Calculated properties

An Ag-for-Ga substitution (Ag_Ga) in wurtzite GaN in P6₃mc (charge 0, spin 1, about Cs symmetry, nucleus: Ga with 4 N at 1.92 to 1.95 Å, 3.85 Å from the atom with the most spin, mean of 2 alike) was studied in PBEsol on HSE06 geometries, where its quadrupole coupling eQVzz/h of ⁶⁹Ga equals -7.96 MHz and its net spin on the atom (in its Voronoi cell) equals 0.007 electrons.

Pd on Mg's site in MgO in Fm-3m (net spin 0 μB at charge +2 and 1 μB at charge +1) was studied in DD-r2SCAN (remark: such values missed their lab check), where its vertical emission energy if radiative (electron capture at charge +2) equals 4.44 eV, its vertical photoionization energy (electron release from charge +1) equals 7.65 eV, its vertical emission energy if radiative (hole capture at charge +1) equals 0.98 eV and its vertical photoionization energy (hole release from charge +2) equals 4.18 eV.

Within LAK on r2SCAN geometries, an O atom (bonded to 2 Ga and 2 Zn; 2.51 Å from the defect) at interstitial H (charge -1; as H on metal; nearest metals Ga at 1.6 Å, Zn at 2.2 Å, Ga at 2.5 Å, Zn at 2.9 Å and Zn at 3.0 Å) in amorphous oxide of Ga and Zn in the atomic ratio 1:1 (remark: such values missed their lab check; a learned potential made the glass; usually not the lowest form at this charge) is found to have a quadrupole coupling C_Q of ¹⁷O of -2.36 MHz.

subsurface O interstitial at the Sc-terminated ScSi(010) surface (axes c < a < b, the most weakly bound atom of an adsorbed layer of 10.3 O atoms/nm² (6 per cell), with the others left on the surface, most stable site 2.15 to 4.3 Å deep) was studied in rev-vdW-DF2 (remark: a whole plane shifted sideways, so it may depend on the slab's size), where its vibrational frequency of O in the fixed host (lowest of three modes) equals 325 cm⁻¹, its vibrational frequency of O in the fixed host (middle of three modes) equals 350 cm⁻¹ and its vibrational frequency of O in the fixed host (highest of three modes) equals 376 cm⁻¹.

A Si dangling bond (backed by three O) with added OH (charge 0; 4.5 Å into the amorphous SiO2 from the interface; nearest its centre are O at 0.5 Å, H at 1.0 Å and Si at 1.3 Å) in a stack of SiO₂/Si(110) stack was studied in PBEsol on HSE06 geometries (remark: atoms' shifts narrowly missed their lab check; one small model of the interface), where its initial-state Si 2p binding-energy shift caused by the defect (one atom 3.4 Å from the defect's centre, the lower in value of 2 sorts there) equals -0.10 eV, its initial-state Si 2p binding-energy shift caused by the defect (one atom 3.4 Å from the defect's centre, the higher in value of 2 sorts there) equals -0.01 eV, its initial-state O 1s binding-energy shift caused by the defect (one atom 3.4 Å from the defect's centre) equals 0.10 eV, its initial-state O 1s binding-energy shift caused by the defect (one atom 3.5 Å from the defect's centre) equals 0.03 eV, its initial-state O 1s binding-energy shift caused by the defect (one atom 3.6 Å from the defect's centre) equals -0.09 eV and its initial-state Si 2p binding-energy shift caused by the defect (one atom 3.7 Å from the defect's centre) equals 0.17 eV.

Within HSE06 on r2SCAN+rVV10 geometries, Ca,W-codoped polar orthorhombic HfO₂ (Pca2₁) with 6.25% Ca and 6.25% W on the cation sites (no applied stress, one SQS realization with cell contents Hf₂₈Ca₂W₂O₆₄) (remark: not checked against measurements) is found to have a calculated band gap (counting any defect levels) of 3.9 eV.

Dissolved Mn in Nb2N in P-31m (rich limits set by the pure elements or spontaneous vacancies, ignoring other compounds) was studied in RPBE on r2SCAN geometries (remark: the same calculation in r2SCAN missed its lab check), where its equilibrium activation energy of diffusion by Nb vacancies, from its most stable site (Nb-rich) equals 5.10 eV and its equilibrium activation energy of diffusion by Nb vacancies, from its most stable site (N-rich) equals 3.88 eV.

Within DFT-HSE06, B on N's site next to B on N's site in h-BN in P63/mmc (at the measured lattice, charge -1, spin 1/2, about Cs symmetry, nucleus: B with 3 N at 1.45 to 1.47 Å, 3.1 Å from the atom with the most spin, mean of 2 alike) (remark: in a test radical the isotropic part was over 25% off the all-electron value) is found to have a principal ¹¹B hyperfine value (smallest in size) of 0.26 MHz, a principal ¹¹B hyperfine value (middle in size) of -0.67 MHz, a principal ¹¹B hyperfine value (largest in size) of 2.30 MHz and a core-polarization part of the isotropic ¹¹B hyperfine coupling of -1.56 MHz.

Within RPBE//rev-vdW-DF2, (CH₃)₃CNH₂_ad on the iridium (111) facet already bearing Cp ligands at a surface density of 1.9 nm⁻² (A = 1.61 nm²) (remark: the same calculation in rev-vdW-DF2 missed its lab check on clean surfaces; the layer has a lower arrangement that the search missed) is found to have an adsorption energy (negative if bound) of 0.02 eV.

Within LAK on r2SCAN geometries, a Ga atom (bonded to 4 O; 3.60 Å from the defect) at an O vacancy (charge +2; the missing O was bonded to 3 Ga; nearest metals Ga at 1.7 Å, Ga at 2.3 Å, Ga at 2.3 Å, Ga at 3.4 Å and Ga at 3.6 Å) in amorphous multicomponent oxide with In, Ga and Zn cations in a mole ratio of 1:4:1 (remark: such values missed their lab check; a learned potential made the glass) is found to have a quadrupole coupling C_Q of ⁷¹Ga of 29.7 MHz.

Within PBE0-D3(BJ) on r2SCAN+rVV10 geometries, one Cl2 molecule in bond-switch-generated a-SiO₂ of normal density (guest in the most stable position of one cell, its centre 3.1 Å from the nearest atom of the empty glass, nearest guest–host pair Cl–O at 3.15 Å) (remark: not checked against measurements; the glass is a bond-switching model) is found to have a solution energy (from the free gas, negative if bound) of -0.47 eV.

Within ωB97M-V//ωB97X-D3(BJ), the gas-phase dissociation AsH(NEtMe)2 → As(NEtMe)2 + H (remark: not checked against measurements) is found to have a bond dissociation energy at 0 K of 2.86 eV.

Within DFT-PBEsol, the band of the bend of OH bonded to three La (the highest in wavenumber of 4 such; one mode per cell) at the reacting site before the step O-H* + HfCl4 → O-HfCl3* + HCl on hydroxylated h-La₂O₃(0001) (10.0 OH nm⁻²) (simulation cell of 1.2 nm²) (remark: such values missed their lab check in r2SCAN+rVV10; one of several forms of this termination) is found to have a harmonic wavenumber of 842 cm-1.

The band of the Hf-O stretch of O bonded to two Hf and Ru (mixed with the antisymmetric Hf-O stretch of O bonded to three Hf and Ru; Ru-O stretch of O bonded to two Hf and Ru; the higher in wavenumber of 2 such; one mode per cell) at the reacting site after the step O-H* + RuCp2 → O-Ru(C5H5)* + CpH on hydroxylated monoclinic HfO2(-111), with 2.3 terminal OH and 2.3 bridging OH per nm² (1.3 nm² cell) was studied in DFT-PBEsol (remark: the product may have lower forms), where its mean length of the stretching bonds equals 2.045 Å.

A S-for-O substitution (S_O) in ordered Hf₀.₅Zr₀.₅O₂ in Pc (O site, 2 Hf + 1 Zr neighbours at a mean 2.11 Å, net moment 1 μB at charge +3 and 0 μB at charge +2, metastable form at charge +3) was studied in DD-r2SCAN (remark: one charge is never the lowest (negative U)), where its mass-weighted displacement ΔQ between the charge states (+3/+2) equals 3.13 amu^½ Å and its largest displacement of an atom between the charge states (+3/+2) equals 0.28 Å.

Within optB88-vdW//rev-vdW-DF2, the reaction Co(CO)₃(NO)* → Co(CO)₂(NO)* + CO* on Al/Co-terminated CoAl(110) precovered with 2.2 CH₃CH(CH₂)CH₃ per nm² (A = 0.91 nm²) (remark: the same calculation in rev-vdW-DF2 missed its lab check on clean surfaces' barriers; any barrier to entering the layer is left out; the saddle is mainly another motion than the bond's breaking) is found to have an energy of the transition state relative to the gas-phase reactant of -2.96 eV.

the reaction HCOOH* → HCO* + OH* on Ru(0001) precovered with 1.3 chd per nm² (1.59 nm² cell, chd: 1,3-cyclohexadiene) was studied in harmonic transition-state theory on optB88-vdW//rev-vdW-DF2 (remark: the same calculation in rev-vdW-DF2 missed its lab check on clean surfaces' barriers; an adsorbed state may be short-lived; the search may have missed a lower arrangement of the layer), where its log10 of the backward rate constant in s⁻¹ (300 °C, per site at unit coverages) equals 5.8.

An O atom (neighbours Zn at 2.01 Å (which has 4 O), In at 2.03 Å (4 O), In at 2.17 Å (6 O), In at 2.23 Å (6 O); 3.92 Å from the defect) at an O vacancy (charge +2; the missing O was bonded to 3 In and 1 Zn; nearest metals In at 2.3 Å, Zn at 2.4 Å, In at 2.7 Å, In at 2.8 Å and In at 3.0 Å) in amorphous oxide of In and Zn in the atomic ratio 2:1 (1 eV line broadening, absolute energy scale set by the measured peak of ZnO) was studied in r2SCAN with a full core hole (remark: such values missed their lab check; a learned potential made the glass; includes a lasting rearrangement of the glass), where its onset of the O K-edge absorption (where the cross-section reaches 0.25 Mb) equals 531.58 eV, its centroid of the O K-edge absorption (over 528 to 548 eV) equals 538.27 eV, its peak energy of the O K-edge absorption (1st of 3 peaks) equals 534.7 eV, its peak energy of the O K-edge absorption (2nd of 3 peaks) equals 537.3 eV and its peak energy of the O K-edge absorption (3rd of 3 peaks) equals 541.1 eV.

Interstitial H (Hᵢ) in hexagonal Ti₃SiC₂ in P6₃/mmc (lowest-energy site, H referenced to gas-phase H₂) was studied in PBEsol on rescaled r2SCAN geometries (remark: not checked against measurements), where its solution energy (without zero-point energy) equals 0.21 eV and its solution energy (with zero-point energy from r2SCAN) equals 0.21 eV.

Within DFT-r2SCAN, a Ga atom (bonded to 6 O; to 5 O without the defect; 3.49 Å from the defect) at an O vacancy with one H 3.5 Å away (charge -1; as H on metal; the missing O was bonded to 3 In and 1 Zn; the metals nearest to the vacant site are Zn at 1.5 Å, Zn at 1.7 Å, Zn at 1.8 Å, Zn at 2.4 Å and Zn at 3.2 Å) in amorphous InGaZnO₄ (remark: such values missed their lab check; a learned potential made the glass; metals trap two of the electrons, and in HSE06 such forms are almost never as stable as charge +1; includes a lasting rearrangement of the glass) is found to have a quadrupole coupling C_Q of ⁷¹Ga of 14.5 MHz and a field-gradient asymmetry η of 0.81.

An O atom (neighbours Ga at 1.82 Å (which has 3 O), Ga at 1.88 Å (4 O), Ga at 2.00 Å (5 O); 1.69 Å from the defect) at an O vacancy holding one H (charge 0; as H on metal; the missing O was bonded to 3 Ga; nearest metals Ga at 1.9 Å, Ga at 1.9 Å, Ga at 2.5 Å, Ga at 3.3 Å and Ga at 3.5 Å) in amorphous oxide of In and Ga in the atomic ratio 1:5 was studied in DFT-r2SCAN (remark: not checked against measurements; a learned potential made the glass; this form is never the stable one in HSE06), where its isotropic ¹⁷O hyperfine coupling equals -72.0 MHz, its principal ¹⁷O hyperfine value (smallest in size) equals -55.0 MHz, its principal ¹⁷O hyperfine value (middle in size) equals -56.0 MHz and its principal ¹⁷O hyperfine value (largest in size) equals -105 MHz.

the surface reaction AlH(CH₃)₂(a) → AlH(CH₃)(a) + CH₃(a) on Al-terminated Al₃Ta(110) with Br preadsorbed at 7.2 atoms nm⁻² (A = 1.4 nm²) was studied in r2SCAN+rVV10//rev-vdW-DF2 (remark: the same calculation in rev-vdW-DF2 missed its lab check on clean surfaces' barriers; the layer has a lower arrangement that the search missed; the surface itself rearranges; counts from the reactant's rearranged layer; the top may be too high, as its layer is in a higher form than the reactant's; may include a further rebuilding of the surface; it binds differently on the clean surface), where its energy of the transition state less that on the clean surface, both relative to the gas equals 0.60 eV.

A C atom (in C6H16NSi; bonded to H, N and 2 C; one of 2 alike) of the adsorbed product of the step SiH3* → SiH2* + H* (earlier: SiH3(NiPr2) dissociates at its bond to NiPr2) on clean (0001)-oriented α-Al₂O₃ surface (at a coverage of 0.73/nm²) was studied in PBEsol ΔSCF on r2SCAN+rVV10 geometries (remark: its lab check passed, but had no case like this; the product may have lower forms), where its core-level C 1s binding energy (from the vacuum level of the adsorbate-free surface, calibrated to one measured line) equals 290.31 eV.

Within HSE06-D3(BJ)//r2SCAN+rVV10, the reaction Hf(C2H5)* + 3 F* → Hf vacancy + HfF3(C2H5)(g) at a top Hf atom (originally bonded to 6 F) on amorphous HfOF2 (1.39 nm² cell) (remark: not checked against measurements; a state may be metastable; one site of one small amorphous model) is found to have a desorption energy of the etch product of 2.51 eV.